First-principles data

With HISS, we obtain for a Co atom occupying a Ga lattice site (Co$_{\mathrm{Ga}}$) in β-gallium(III) oxide [C2/m] (Ga site in a shell of 6 O, mean radius 2.00 Å, charge states 0 and -1 with net moments of 2 μB and 3 μB respectively, the 0 state being metastable) (remark: a lower electronic state was found; the host also self-traps holes; such values missed their lab check) a vertical emission energy if radiative (hole capture at charge -1) of 1.18 eV and a vertical photoionization energy (hole release from charge 0) of 3.86 eV.